Compound, Space group, Case, Theory, Remark, Result
Ta2Ni3, "P4/nmm, no. 129", -, r2SCAN+rVV10, -, heat of formation -0.28 eV/atom
Zr2AuAl2, "C2/m, no. 12", -, DFT-r2SCAN, -, average DOS within approximately ±0.4 eV of the Fermi level 0.562 states/eV per atom
Fr2TaOCl5, "I4mm, no. 107", -, DFT-PBEsol, doubtful, hole conductivity effective mass (directional harmonic mean) 1.925 m₀
K2SiAs2, "Ibam, no. 72", "Sn_Si, 1 in 10", DFT (LDA), -, calculated width of the largest electronic gap close to EF 0.888 eV; calculated highest occupied to lowest unoccupied eigenvalue gap 0.888 eV
WTiSiGe3, C2, "neutral W vacancy, 36-atom cell, from the pure elements", rev-vdW-DF2, doubtful: it includes the strain energy of another functional's geometry, energy of formation 0.73 eV
potassium hexafluoronickelate(IV), "Fm-3m, no. 225", "(110)-oriented surface, 5.7 Å film", DFT-PBEsol, -, surface energy σ 0.19 J/m²
ZrPt2Se4Te2, "P3m1, no. 156", "Sc_Zr, 1 in 4", r2SCAN+D3(BJ), -, lattice parameter a 3.828 Å; unit cell dimension c 16.77 Å; mean dopant–neighbour distance over the 6 closest atoms 2.782 Å; change in cell volume per atom -0.748 %
MgLa2MnO6, R-3, "(11-20) surface, 5.5 Å film", DFT-HSE06, -, conduction band minimum below the vacuum level 3.92 eV